[r2SCAN] hexagonal elpasolite AlNaCs2F6, (10-11) facet, top layer 2.5 F (out of 3 F), then Cs, from the bulk band edges: ionization energy = 7.76 eV